{"compound": "gaseous ReO2(OH)", "system": "name: hydroxodioxorhenium", "method": "binary-encounter-Bethe (BEB) theory on G0W0 levels//ωB97X-D3(BJ)", "remark": "not checked against measurements", "total electron-impact ionization cross section at 10 eV [Å²]": 0.0810, "total electron-impact ionization cross section at 12 eV [Å²]": 0.356, "total electron-impact ionization cross section at 15 eV [Å²]": 1.14, "total electron-impact ionization cross section at 20 eV [Å²]": 3.16, "total electron-impact ionization cross section at 30 eV [Å²]": 6.09, "total electron-impact ionization cross section at 50 eV [Å²]": 8.79}
{"compound": "gaseous CoCl(NH2)", "system": "name: amidochlorocobalt", "method": "binary-encounter-Bethe (BEB) theory on G0W0 levels//ωB97X-D3(BJ)", "remark": "not checked against measurements", "total electron-impact ionization cross section at 10 eV [Å²]": 0.00733, "total electron-impact ionization cross section at 12 eV [Å²]": 0.418, "total electron-impact ionization cross section at 15 eV [Å²]": 1.62, "total electron-impact ionization cross section at 20 eV [Å²]": 3.61, "total electron-impact ionization cross section at 30 eV [Å²]": 6.37, "total electron-impact ionization cross section at 50 eV [Å²]": 8.85}
{"compound": "gaseous WO2I", "system": "name: iododioxotungsten", "method": "binary-encounter-Bethe (BEB) theory on G0W0 levels//ωB97X-D3(BJ)", "remark": "not checked against measurements", "total electron-impact ionization cross section at 10 eV [Å²]": 0.0219, "total electron-impact ionization cross section at 12 eV [Å²]": 0.469, "total electron-impact ionization cross section at 15 eV [Å²]": 2.18, "total electron-impact ionization cross section at 20 eV [Å²]": 5.19, "total electron-impact ionization cross section at 30 eV [Å²]": 8.97, "total electron-impact ionization cross section at 50 eV [Å²]": 11.9}
{"compound": "gaseous Fe(CO)4(PF3)", "system": "name: tetracarbonyl(trifluorophosphine)iron", "method": "binary-encounter-Bethe (BEB) theory on Hartree-Fock orbitals with an ωB97M-V threshold", "remark": "not checked against measurements; its ionization threshold is unsure", "total electron-impact ionization cross section at 10 eV [Å²]": 0.148, "total electron-impact ionization cross section at 12 eV [Å²]": 0.435, "total electron-impact ionization cross section at 15 eV [Å²]": 0.922, "total electron-impact ionization cross section at 20 eV [Å²]": 2.48, "total electron-impact ionization cross section at 30 eV [Å²]": 7.68, "total electron-impact ionization cross section at 50 eV [Å²]": 13.6}